Calculated properties

r²SCAN predicts that Zn2HgMgSe4 (P3m1) has a frequency of the lowest Γ-point optical mode (negative values denote imaginary frequencies) of 23.21 cm⁻¹, an orientation-averaged phonon thermal conductivity at room temperature of 2.740 W/(m K), a κL perpendicular to c at room temperature of 3.542 W/(m K) and an isotropic average of the lattice thermal conductivity tensor at room temperature in the absence of isotopic disorder of 2.840 W/(m K). PBEsol predicts that Fe3Cd2Si (R-3m) (+0.8% equibiaxial strain in (0001)) has a frequency of the lowest Γ-point optical mode (negative values denote imaginary frequencies) of 125.7 cm⁻¹. PBEsol gives GaCu5 (Cmmm) (-1% equibiaxial strain in (001)) a frequency of the lowest Γ-point optical mode (negative values denote imaginary frequencies) of 143.1 cm⁻¹. PET-OMat-S (machine-learned potential) gives Zn2MnBa2As2O2 (I4/mmm) (-0.5% equibiaxial strain in (001)) a frequency of the lowest Γ-point optical mode (negative values denote imaginary frequencies) of 51.30 cm⁻¹. PBEsol gives Ti3Pd5 (P4/mmm) (-1.6% biaxial strain in the (110) plane) a frequency of the lowest Γ-point optical mode (negative values denote imaginary frequencies) of 62.77 cm⁻¹. PBEsol gives sodium bismuth titanate (NaBiTi2O6) (Imm2) (remark: doubtful: two programs disagree under PBEsol) a frequency of the lowest Γ-point optical mode (negative values denote imaginary frequencies) of -76.75 cm⁻¹. r²SCAN predicts that K2ZnCl4 (I4/mmm) (on the lattice of Rb2ZnCl4) has a frequency of the lowest Γ-point optical mode (negative values denote imaginary frequencies) of 58.17 cm⁻¹. PBEsol gives GaAlNP (P3m1) (at 4.5 GPa) a frequency of the lowest Γ-point optical mode (negative values denote imaginary frequencies) of 105.5 cm⁻¹. r²SCAN gives SnZnAg2S3Se (P1) a frequency of the lowest Γ-point optical mode (negative values denote imaginary frequencies) of 25.56 cm⁻¹. PET-OMat-S (machine-learned potential) predicts that Ca4N2Se (Cmcm) has a frequency of the lowest Γ-point optical mode (negative values denote imaginary frequencies) of 67.76 cm⁻¹, an orientation-averaged phonon thermal conductivity at room temperature of 2.357 W/(m K) and an isotropic average of the lattice thermal conductivity tensor at room temperature in the absence of isotopic disorder of 2.377 W/(m K). r²SCAN gives AlMoV4 (P4/mmm) a frequency of the lowest Γ-point optical mode (negative values denote imaginary frequencies) of 99.06 cm⁻¹. HSE06 gives ordered InP0.75As0.25 (P3m1) ([0001] axis strained uniaxially by +2.4%) a frequency of the lowest Γ-point optical mode (negative values denote imaginary frequencies) of 42.79 cm⁻¹. PET-OMat-S (machine-learned potential) predicts that PtTaGe (P2_1/m) has a frequency of the lowest Γ-point optical mode (negative values denote imaginary frequencies) of 67.74 cm⁻¹. HSE06+D3 predicts that Sb2Se2Te (R-3m) (under +4.5% shear between [11-20] and [0001]) has a frequency of the lowest Γ-point optical mode (negative values denote imaginary frequencies) of 44.59 cm⁻¹. r²SCAN predicts that SnRh (P6_3/mmc) has a frequency of the lowest Γ-point optical mode (negative values denote imaginary frequencies) of 142.2 cm⁻¹. r²SCAN predicts that ilmenite nickel titanate (R-3) ([0001] axis strained uniaxially by -1%) (remark: not the ground state) has a frequency of the lowest Γ-point optical mode (negative values denote imaginary frequencies) of 197.0 cm⁻¹.